DFT results

Q: What does r²SCAN+rVV10 give for rubidium hexafluoroplumbate(IV) (Rb$_{2}$PbF$_{6}$) [P$\bar{3}$m1]?
A: The formation energy is -2.68 eV/atom.

Task: estimate the r²SCAN result for PbZn(BO$_{3}$)Br [P3].
Answer: formation energy -1.83 eV/atom

Q: What does r²SCAN+rVV10 give for Lu2NCl2 [P-3m1]?
A: The formation energy is -2.29 eV/atom.

Task: estimate the r²SCAN result for BaAg$_{2}$S$_{2}$ [P$\bar{3}$m1].
Answer: formation energy -1.05 eV/atom